DFT results

HSE06 on r²SCAN+rVV10 geometries gives a freestanding ZrO2 membrane with (112) faces and 5 cation layers, derived from the tetragonal P42/nmc polymorph (pristine surface, fixed symmetry, indexed using lattice parameters 3.6, 3.6 and 5.2 Å) (remark: not checked against measurements) a total energy of the corresponding bulk phase relative to the bulk m-phase (P21/c) of 95.3 meV per cation.
HSE06 on r²SCAN+rVV10 geometries predicts that a free-standing (001) film of 4 cation layers cut from tetragonal (P42/nmc) HfO2 (indexed on a 3.6 × 3.6 × 5.2 Å cell, with 2 H2O taken up on each face per 25 Å² cell) (remark: not checked against measurements) has a total energy of the corresponding bulk phase relative to the bulk m-phase (P21/c) of 154.7 meV per cation.
PBEsol on r²SCAN+rVV10 geometries predicts that a free-standing (001) film of 6 cation layers cut from polar orthorhombic (Pca21) Hf0.5Zr0.5O2 (polar axis c, Hf and Zr in alternate planes, bare, faces named by its polarization as cut) (remark: not checked against measurements) has a total energy of the corresponding bulk phase relative to the bulk m-phase (P21/c) of 55.8 meV per cation.